## amorphous-phase InGaZnO4, H atom (neighbours Zn at 1.71 Å (which has 4 O), Zn at 1.80 Å (4 O); nearest O at 2.58 and 2.69 Å) at an O vacancy holding two H (charge 0; as two H on metals; the missing O was bonded to 2 In, 1 Ga and 1 Zn; nearest metals Ga at 2.1 Å, In at 2.2 Å, Zn at 2.3 Å, In at 2.5 Å and Zn at 3.2 Å)
HSE06 on r2SCAN geometries results
remark: such values missed their lab check, which had only other elements; a learned potential made the glass; the sign means little, as η is near 1
quadrupole coupling C_Q of ²H: -0.033 MHz
field-gradient asymmetry η: 0.97